- reaction CH$_{2}$FI(g) + e⁻ → CH$_{2}$I(g) + F⁻(g): ωB97M-V//ωB97X-D3(BJ) (remark: not checked against measurements) thermochemical threshold energy at 0 K 1.30 eV
- amorphous In-Zn oxide (In:Zn = 5:1), In atom (bonded to 5 O; 3.66 Å from the defect) at an O vacancy (charge 0; the missing O was bonded to 4 In; nearest metals In at 1.8 Å, In at 2.0 Å, In at 2.8 Å, In at 2.8 Å and In at 3.7 Å): r²SCAN (remark: such values missed their lab check, which had only other elements; a learned potential made the glass; the structure isn't a minimum in HSE06; it may ionize in a larger cell; includes a lasting rearrangement of the glass) quadrupole coupling C_Q of ¹¹⁵In -150 MHz, field-gradient asymmetry η 0.86